Calculated properties

formula & system & method & remark & mixing enthalpy ΔH$_{mix}$ with respect to GeP and GeAs in the same 2D structure [meV per atom] \\
\hline
ordered GeAs$_{0.5}$P$_{0.5}$ & two-dimensional crystal & r2SCAN & doubtful: it includes the strain energy of another functional's geometry & 3.314 \\